Simulation summary

a free-standing (001) film of 6 cation layers cut from β (C2/m) Ga2O3, indexed on a 12.2 × 3.0 × 5.8 Å cell, at +2% biaxial strain, bare
functional: one-shot HSE06 on r²SCAN+rVV10 orbitals and geometries
remark: this method missed its lab check; the k-mesh can miss a band edge
mean bulk-based ionization potential (IP) of the top and bottom surfaces: 10.12 eV

free-standing (100) slab of tetragonal (P42/nmc) Hf₀.₅Zr₀.₅O₂ with 8 cation layers, indexed on a 3.6 × 3.6 × 5.2 Å cell, Hf and Zr in alternate planes, with 1 × (O replaced by NH) on each face per 37 Å² cell
functional: one-shot HSE06 on r²SCAN+rVV10 orbitals and geometries
remark: not checked against measurements; the film left that phase as it relaxed, and what it became depends on the search; sensitive to the arrangement of H; the k-mesh can miss a band edge
two-surface average ionization energy (IE): 5.92 eV
mean electron affinity of the two faces: 1.15 eV
calculated band-gap energy (counting any surface states): 4.77 eV

polar o-phase (Pca21) HfO₂ (111) film with 5 layers of metal ions and vacuum on both sides, polar axis c, 1×2 cell, with 1 × (O²⁻ added on the positive face and O²⁻ taken off on the negative face) per 90 Å² cell
functional: r²SCAN+rVV10
remark: not checked against measurements; the k-mesh can miss a band edge
IP of the P+ surface: 6.96 eV
ionization potential of the negatively polarized surface: 6.71 eV
electron affinity of the positive polar surface: 2.50 eV
electron affinity χ of the negatively poled surface: 2.26 eV
calculated band-gap energy (counting any surface states): 4.45 eV

vacuum-separated ZrO₂ (001) slab containing 2 cation layers and constructed from the monoclinic structure (space group P21/c), in-plane lattice relaxed, with areas as cut, bare
functional: one-shot HSE06 on r²SCAN+rVV10 orbitals and geometries
remark: not checked against measurements; the film left that phase as it relaxed, and what it became depends on the search; the k-mesh can miss a band edge
two-surface average ionization energy (IE): 9.36 eV
mean electron affinity of the two faces: 3.03 eV
calculated band-gap energy (counting any surface states): 6.33 eV

10-cation-layer free-standing (100) slab of α-PbO₂-structured TiO₂ (Pbcn), indexed on a 4.5 × 5.5 × 4.9 Å cell, bare
functional: one-shot HSE06 on r²SCAN+rVV10 orbitals and geometries
remark: this method missed its lab check; the k-mesh can miss a band edge
mean bulk-based ionization potential (IP) of the top and bottom surfaces: 8.82 eV